At the r2SCAN level, DyCu4Al8 (I4/mmm) shows a root-mean-square displacement of Dy along one axis at 0 K of 0.032 Å, a root-mean-square displacement of Cu along one axis at 0 K of 0.044 Å and a root-mean-square displacement of Al along one axis at 0 K of 0.052 Å.
According to r2SCAN, Na₂PtH₆ (Fm3̄m) has a root-mean-square displacement of Na along one axis at 0 K of 0.073 Å, a root-mean-square displacement of Pt along one axis at 0 K of 0.037 Å and a root-mean-square displacement of H along one axis at 0 K of 0.148 Å.
At the r2SCAN level, BiMgO(AsO₄) (P1̄) shows a root-mean-square displacement of Bi along one axis at 0 K of 0.031 Å, a root-mean-square displacement of Mg along one axis at 0 K of 0.051 Å, a root-mean-square displacement of As along one axis at 0 K of 0.035 Å and a root-mean-square displacement of O along one axis at 0 K of 0.058 Å.
At the r2SCAN level, RuB (P-6m2) shows a root-mean-square displacement of Ru along one axis at 0 K of 0.028 Å and a root-mean-square displacement of B along one axis at 0 K of 0.056 Å.
At the r2SCAN level, MgB2C2 (Cmce) shows a root-mean-square displacement of Mg along one axis at 0 K of 0.054 Å, a root-mean-square displacement of B along one axis at 0 K of 0.050 Å and a root-mean-square displacement of C along one axis at 0 K of 0.051 Å.
At the r2SCAN level, CaGeSeO₆ (P312) shows a root-mean-square displacement of Ca along one axis at 0 K of 0.048 Å, a root-mean-square displacement of Ge along one axis at 0 K of 0.034 Å, a root-mean-square displacement of Se along one axis at 0 K of 0.032 Å and a root-mean-square displacement of O along one axis at 0 K of 0.052 Å.
According to r2SCAN, LiHoS₂ (R3̄m) has a root-mean-square displacement of Li along one axis at 0 K of 0.116 Å, a root-mean-square displacement of Ho along one axis at 0 K of 0.035 Å and a root-mean-square displacement of S along one axis at 0 K of 0.051 Å.
According to r2SCAN+U, CaMn3O(PO4)3 (P21/m) has a root-mean-square displacement of Ca along one axis at 0 K of 0.053 Å, a root-mean-square displacement of Mn along one axis at 0 K of 0.041 Å, a root-mean-square displacement of P along one axis at 0 K of 0.041 Å and a root-mean-square displacement of O along one axis at 0 K of 0.060 Å.
At the r2SCAN+U level, ZnCoFe₄O₈ (F4̄3m) shows a root-mean-square displacement of Zn along one axis at 0 K of 0.040 Å, a root-mean-square displacement of Co along one axis at 0 K of 0.040 Å, a root-mean-square displacement of Fe along one axis at 0 K of 0.039 Å and a root-mean-square displacement of O along one axis at 0 K of 0.052 Å.
According to r2SCAN, A15 Ta₃Sb has a root-mean-square displacement of Ta along one axis at 0 K of 0.028 Å and a root-mean-square displacement of Sb along one axis at 0 K of 0.031 Å.
According to r2SCAN+U, MgFe(SeO4)2 (I-4m2) has a root-mean-square displacement of Mg along one axis at 0 K of 0.061 Å, a root-mean-square displacement of Fe along one axis at 0 K of 0.046 Å, a root-mean-square displacement of Se along one axis at 0 K of 0.036 Å and a root-mean-square displacement of O along one axis at 0 K of 0.065 Å.
At the r2SCAN level, NaZnP (P4/nmm) shows a root-mean-square displacement of Na along one axis at 0 K of 0.071 Å, a root-mean-square displacement of Zn along one axis at 0 K of 0.048 Å and a root-mean-square displacement of P along one axis at 0 K of 0.052 Å.
According to r2SCAN, tetragonal cesium azide has a root-mean-square displacement of Cs along one axis at 0 K of 0.053 Å and a root-mean-square displacement of N along one axis at 0 K of 0.085 Å.
According to r2SCAN, Zr2Pd2GaSb (I-42d) has a root-mean-square displacement of Zr along one axis at 0 K of 0.035 Å, a root-mean-square displacement of Pd along one axis at 0 K of 0.035 Å, a root-mean-square displacement of Ga along one axis at 0 K of 0.041 Å and a root-mean-square displacement of Sb along one axis at 0 K of 0.033 Å.
According to r2SCAN+rVV10, Cd₂SnSiAs₄ (I4̄2m) has a root-mean-square displacement of Cd along one axis at 0 K of 0.046 Å, a root-mean-square displacement of Sn along one axis at 0 K of 0.040 Å, a root-mean-square displacement of Si along one axis at 0 K of 0.050 Å and a root-mean-square displacement of As along one axis at 0 K of 0.043 Å.
At the r2SCAN level, Sr3MgGe2O8 (C2/c) shows a root-mean-square displacement of Sr along one axis at 0 K of 0.044 Å, a root-mean-square displacement of Mg along one axis at 0 K of 0.050 Å, a root-mean-square displacement of Ge along one axis at 0 K of 0.035 Å and a root-mean-square displacement of O along one axis at 0 K of 0.063 Å.
At the r2SCAN level, Sr₆GaN₅ (P6₃/mcm) shows a root-mean-square displacement of Sr along one axis at 0 K of 0.042 Å, a root-mean-square displacement of Ga along one axis at 0 K of 0.039 Å and a root-mean-square displacement of N along one axis at 0 K of 0.065 Å.
At the r2SCAN level, LiErS₂ (R3̄m) shows a root-mean-square displacement of Li along one axis at 0 K of 0.115 Å, a root-mean-square displacement of Er along one axis at 0 K of 0.034 Å and a root-mean-square displacement of S along one axis at 0 K of 0.050 Å.
At the r2SCAN level, Sr₃SmRhO₆ (R3̄c) shows a root-mean-square displacement of Sr along one axis at 0 K of 0.039 Å, a root-mean-square displacement of Sm along one axis at 0 K of 0.030 Å, a root-mean-square displacement of Rh along one axis at 0 K of 0.030 Å and a root-mean-square displacement of O along one axis at 0 K of 0.057 Å.
At the r2SCAN level, AgZn2GaO4 (I-42m) shows a root-mean-square displacement of Ag along one axis at 0 K of 0.050 Å, a root-mean-square displacement of Zn along one axis at 0 K of 0.044 Å, a root-mean-square displacement of Ga along one axis at 0 K of 0.039 Å and a root-mean-square displacement of O along one axis at 0 K of 0.056 Å.
At the r2SCAN level, Sr₂HfO₄ (P4₂/ncm) shows a root-mean-square displacement of Sr along one axis at 0 K of 0.041 Å, a root-mean-square displacement of Hf along one axis at 0 K of 0.027 Å and a root-mean-square displacement of O along one axis at 0 K of 0.062 Å.
According to r2SCAN+rVV10, MnGe₂Te₄ (R3̄m) has a root-mean-square displacement of Mn along one axis at 0 K of 0.047 Å, a root-mean-square displacement of Ge along one axis at 0 K of 0.048 Å and a root-mean-square displacement of Te along one axis at 0 K of 0.041 Å.
According to r2SCAN, Ta₃S₄ (P6₃/m) has a root-mean-square displacement of Ta along one axis at 0 K of 0.029 Å and a root-mean-square displacement of S along one axis at 0 K of 0.044 Å.
At the r2SCAN+rVV10 level, FrAuSiS₃ (C2/m) shows a root-mean-square displacement of Fr along one axis at 0 K of 0.047 Å, a root-mean-square displacement of Au along one axis at 0 K of 0.043 Å, a root-mean-square displacement of Si along one axis at 0 K of 0.053 Å and a root-mean-square displacement of S along one axis at 0 K of 0.058 Å.